Computed values

## LiCl (P6₃/mmc, no. 194), neutral interstitial hydrogen atom, calculated in a cell of 48 atoms
DD-r²SCANH results
theoretical occupied-unoccupied gap: 5.603 eV
total spin moment ms of the cell: 1 μB
max. atomic spin moment ms: 0.356 μB

## CuMnGaS3 (P1), neutral Cu-on-S antisite (next to 2 Cu, 1 Ga and 1 Mn), 36-atom cell
DD-RSH-CAM results
theoretical occupied-unoccupied gap: 0.746 eV
total spin moment ms of the cell: 1 μB
max. atomic spin moment ms: 4.451 μB

## ordered Sb₂Se₀.₅Te₂.₅ (Cm, no. 8), bromine substituting for tellurium (site 3 of 5), on 1 of 15 sublattice sites
HSE06+D3(BJ) results
theoretical occupied-unoccupied gap: 0.000 eV

## AsS (P212121), P substituting for S (site 1 of 2), 1 in 16
TM results
theoretical occupied-unoccupied gap: 0.593 eV

## CaTl₂O₄ (Cmcm, no. 63), barium substituting for calcium, on 1 of 6 sublattice sites
DFT (PBEsol) results
theoretical occupied-unoccupied gap: 0.063 eV

## La₂YIn₃Te₆ (C2/m, no. 12), neutral indium-site vacancy (site 1 of 2), calculated in a cell of 36 atoms
DFT (PBEsol) results
theoretical occupied-unoccupied gap: 0.000 eV
theoretical widest DOS gap near the Fermi level EF: 0.465 eV

## stishovite (SiO₂) (P4₂/mnm, no. 136), gold substituting for silicon, on 1 of 16 sublattice sites
DD-r²SCANH results
theoretical occupied-unoccupied gap: 3.821 eV
total spin moment ms of the cell: 1 μB
max. atomic spin moment ms: 0.499 μB

## B20 CoSi (P2₁3, no. 198), aluminum substituting for cobalt, with 12.5% aluminum
r²SCAN+rVV10 results
theoretical occupied-unoccupied gap: 0.000 eV

## AgInTe₂ (P4̄m2, no. 115), silicon substituting for indium, on 1 of 8 sublattice sites
DFT (PBEsol) results
theoretical occupied-unoccupied gap: 0.000 eV

## glaserite-type K₃ErV₂O₈ (P3̄m1, no. 164)
DD-RSH-CAM results
theoretical occupied-unoccupied gap: 6.818 eV
max. atomic spin moment ms: 2.951 μB

## TiAl₂Cl₈ (C2/c, no. 15)
DD-RSH-CAM results
theoretical occupied-unoccupied gap: 5.684 eV
max. atomic spin moment ms: 1.700 μB

## TaNb₅As₂P₄ (P1, no. 1), neutral arsenic-site vacancy (site 1 of 2), calculated in a cell of 48 atoms
DFT (PBEsol) results
theoretical occupied-unoccupied gap: 0.000 eV

## NbSn₃S₈, tantalum substituting for niobium in a sheet, on 1 of 4 sublattice sites
hybrid DFT (HSE06) results
remark: doubtful
theoretical occupied-unoccupied gap: 0.000 eV

## Cu₂HgSiSe₂Te₂ (C2, no. 5), chlorine substituting for selenium, on 1 of 8 sublattice sites
DFT (r2SCAN) results
theoretical occupied-unoccupied gap: 0.000 eV

## BaSrAgSb (F4̄3m, no. 216), germanium substituting for antimony, on 1 of 8 sublattice sites
AM05 results
theoretical occupied-unoccupied gap: 0.000 eV

## ilmenite-type MgGeO₃, ruthenium substituting for germanium, on 1 of 8 sublattice sites
DD-r²SCANH results
theoretical occupied-unoccupied gap: 3.859 eV
total spin moment ms of the cell: 2 μB
max. atomic spin moment ms: 1.682 μB